Simulation summary

Calculations on Al_{Si}-Ni_{i} in diamond cubic Si in Fd-3m (charge 0, spin 1/2, about Cs symmetry, nucleus: Si with 1 Ni at 2.31 Å, 3 Si at 2.34 to 2.37 Å and 1 Al at 2.56 Å, 2.31 Å from the atom with the most spin, mean of 2 alike) with DD-PBE0 on HSE06 geometries yield a net spin on the atom (in its Voronoi cell) of 0.085 electrons.
Calculations on the gas-phase reaction WO2I2 → WO2I + I with a collision-limit estimate on CCSD(T)//PBE0-D3(BJ) (remark: not checked against measurements) yield a log10 of an upper bound on the high-pressure rate constant in s⁻¹ (200 °C) of -16.9, a log10 of an upper bound on the high-pressure rate constant in s⁻¹ (300 °C) of -11.0 and a log10 of an upper bound on the high-pressure rate constant in s⁻¹ (400 °C) of -6.8.
With rev-vdW-DF2, we obtain for the H elimination step Mo(N(CH3)2)4(ad) → Mo(CH3NCH2)(N(CH3)2)3(ad) + H(ad) on Si-modified Mo(110) (14.3 Si adatoms/nm²) (surface cell area 1.75 nm²) (remark: this method missed its lab check on clean surfaces' barriers; an adsorbed state may be short-lived; the surface itself rearranges) a reverse activation barrier from the separately adsorbed products of 2.26 eV.
Calculations on the aqueous cleavage of the Si-N bond of SiF3-NHSiH3 (a cluster model of silicon nitride) by water (3 further explicit waters, in pure water, associative path) with ωB97M-V/C-PCM//B3LYP-D4 (remark: this method missed its lab check; in ωB97M-V/SMD it lies below a neighboring minimum, so is no barrier from that side) yield a Gibbs energy of the second transition state relative to the separated reactants (H transfer, 25 °C) of 16.8 kJ/mol.
Calculations on 4H-SiC (P63mc) with N on 0.781% of the C sites (3.8×10²⁰ cm⁻³) (periodic array of neutral dopants, site beside 4 Si (hexagonal), at the undoped r2SCAN lattice, site symmetry 3m, no spin-orbit coupling) with r2SCAN (remark: not checked against measurements; another form is close in energy, and other methods may prefer it) yield a shift of the valence band edge on doping (aligned at the host's cores) of -0.016 eV, a spectral weight kept by the valence band edge of 99 %, a share of the valence band edge on N of 0.1 %, a shift of the conduction band edge on doping (aligned at the host's cores) of -0.023 eV, a spectral weight kept by the conduction band edge of 92 % and a share of the conduction band edge on N of 0.6 %.
Calculations on (benzene)(1,3-cyclohexadiene)ruthenium adsorbed on a full inhibitor layer of acetic acid (bound by AcOH + OH* → C2H3O2* + H2O; 0.7 per nm²) on SiOCH model surface of methylated a-SiO2 (2.8 Si-CH3/nm², 1.4 OH/nm²) (1.45 nm² supercell) with transition-state theory on rev-vdW-DF2//r2SCAN+rVV10 (remark: not checked against measurements; one patch of a glass that a learned potential made; the slab may have a lower form; with estimated vibrations) yield a log10 of the rate constant of molecular desorption in s⁻¹ (150 °C) of 12.8.
With r2SCAN+rVV10, we obtain for the reaction HfCl4 → HfCl3* + Cl* at a full inhibitor layer of N,N-dimethylaniline (bound by PhNMe2 → C8H10N* + ½ H2; 1.9 per nm²) on bare (0001) face of ruthenium (1.57 nm² supercell) (remark: the inhibitors move aside, over an unknown barrier) a reacting Hf-Cl distance at the transition state of 3.12 Å, a reacting Hf-Ru distance at the transition state of 2.71 Å and a reacting Cl-Ru distance at the transition state of 2.71 Å.
With HISS, we obtain for an O vacancy with added 2 H near the interface of nitrided SiO2 on the polar faces of 4H-SiC (0.9 Å into the amorphous SiO2 from interface 1, the Si face, (0001), of 4H-SiC against nitrided SiO2) (remark: one site in one model; a metastable level in HSE06; the same calculation in HSE06 missed its lab check) a transition level above valence band of 4H-SiC (+2/+1) of 1.84 eV and a transition level above valence band of 4H-SiC (+1/0) of 0.07 eV.
With r2SCAN+rVV10, we obtain for one K atom on free-standing monolayer 1H-WS2 with O in place of one S of the upper face (at the transition state for passing through) a shortest K-S distance of 2.56 Å and a deformation energy of the sheet of 8.43 eV.
With B2GP-PLYP-D3(BJ)//ωB97X-D3(BJ), we obtain for the gas-phase dissociative ionization e⁻ + AlMe2(NMe3) → AlMe(NMe3)⁺ + CH3 + 2 e⁻ (remark: not checked against measurements) a thermochemical threshold energy at 0 K of 8.15 eV.
Calculations on monoclinic (P21/c) Hf0.5Zr0.5O2 with Ti on 6.25% of the cation sites (clamped to the polar phase's (111) plane at 0% biaxial strain, in its own lowest orientation, one quasi-random Hf15Zr15Ti2O64 cell) with HSE06 on r2SCAN+rVV10 geometries (remark: not checked against measurements; the monoclinic phase is strongly distorted) yield a highest filled level relative to the polar Pca21 film's (aligned at the anions) of -0.17 eV and a lowest empty level relative to the polar Pca21 film's (aligned at the anions) of 0.15 eV.
With r2SCAN+rVV10, we obtain for a cubic AlN (110) slab model (rock salt, Fm-3m, 16 cation layers, no substrate) (clean slab) (remark: not checked against measurements) a spacing between cation layers 1 and 2 (counted from the surface, mean of both faces) of 1.202 Å, a spacing between cation layers 2 and 3 (counted from the surface, mean of both faces) of 1.552 Å, a spacing between cation layers 3 and 4 (counted from the surface, mean of both faces) of 1.375 Å, a spacing between cation layers 4 and 5 (counted from the surface, mean of both faces) of 1.449 Å, a spacing between cation layers 5 and 6 (counted from the surface, mean of both faces) of 1.415 Å and a spacing between cation layers 6 and 7 (counted from the surface, mean of both faces) of 1.430 Å.
Calculations on one Kr atom in non-crystalline SiOCN with 11 atom % H (represented by Si40O40N18C10H14) with transition-state theory on rev-vdW-DF2 on r2SCAN+rVV10 geometries (remark: not checked against measurements; the glass is a bond-switching model; uncertain by an order of magnitude or more; a real film may be far more permeable) yield a log10 of the permeability in mol/(m s Pa) (dilute gas, 200 °C, median over 5 cells) of -32.2 and a log10 of the permeability in mol/(m s Pa) (dilute gas, 400 °C, median over 5 cells) of -26.9.
With r2SCAN on HSE06 geometries, we obtain for Li on Ga's site in wurtzite GaN in P63mc (charge -1, spin 1/2, about C3v symmetry, nucleus: N with 3 Ga at 1.94 Å, with the most spin) (remark: in a test radical the isotropic part was over 25% off the all-electron value) an isotropic ¹⁴N hyperfine coupling a of 50.2 MHz and an axial ¹⁴N hyperfine coupling b (A∥ = a + 2b) of 33.5 MHz.
With optB88-vdW//rev-vdW-DF2, we obtain for the reaction Cu(hfac)(vtms)* → Cu(hfac)* + vtms* on Al-terminated θ-CuAl2(001) precovered with 5.5 CH3 per nm² (1.83 nm² cell, hfac: hexafluoroacetylacetonate, vtms: vinyltrimethylsilane, SiC5H12) (remark: the same calculation in rev-vdW-DF2 missed its lab check on clean surfaces' barriers; the surface itself rearranges; the layer rearranges into a higher form than its reference, and a lower one may exist; it may split as it lands; the saddle has no imaginary mode on a rigid slab; further bonds break past the saddle) an activation barrier from the adsorbed reactant of 1.14 eV.
Calculations on P42/nmc-phase Hf0.5Zr0.5O2 whose cation sites are 6.25% Al and whose O sites are 1.56% vacant, the vacancies compensating the dopant (coherent with the (111) plane of the polar phase at +1% biaxial strain, in its own most stable orientation, one SQS supercell (Hf15Zr15Al2O63)) with LDA (remark: not checked against measurements; the tetragonal cell is distorted, and is tetragonal only on average) yield a computed band gap (counting any defect levels) of 4.08 eV.